Computed values

Task: estimate the ωB97M-V//ωB97X-D3(BJ) result for the gas-phase dissociation RhCp(CO)(NMe3)⁻ → RhCp(CO)⁻ + NMe3 (remark: not checked against measurements).
Answer: D(0 K) 0.11 eV

Task: estimate the r2SCAN result for an ordered alloy with Ga substituting for 1 of 2 Al atoms in AlN (space group #186) (wurtzite, charge-neutral AlGaN₂ supercell, space group P3m1, Ga occupying entire (0001) planes, uniaxial tension along [0001], other stress components relaxed).
Answer: ε_trans along [2-1-10] at ε_axial = +1% -0.2 %, ε_trans along [2-1-10] at ε_axial = +2.5% -0.4 %, ε_trans along [2-1-10] at ε_axial = +5% -0.8 %, ε_trans along [2-1-10] at ε_axial = +7.5% -1.0 %, ε_trans along [2-1-10] at ε_axial = +10% -1.2 % and ε_trans along [2-1-10] at ε_axial = +12.5% -1.3 %

Task: estimate the ωB97M-V/C-PCM//B3LYP-D4 result for hydrolytic Si–N scission by the acid H₃O⁺(aq) in a Si(NH₂)(OH)₂-NH₂ cluster representing silicon nitride (explicit solvation by 3 further H2O, 1 mol dm⁻³ etchant, by an associative mechanism) (remark: this method missed its lab check; ωB97M-V's Si-N barriers are far below those from measured etch rates).
Answer: Gibbs free energy of activation ΔG‡ at 25 °C for the greatest climb from the reactants or any previously reached minimum 27.5 kJ mol⁻¹ and log10(k_Eyring/s⁻¹) per bond at 25 °C with 1 mol/L etchant 8.0

Q: What does optB88-vdW//rev-vdW-DF2 give for CHCHC adsorbed on Si-terminated C54-TiSi2(111) (remark: the same calculation in rev-vdW-DF2 missed its lab check)?
A: The formation energy relative to CH₄(g) and H₂(g) is 3.62 eV.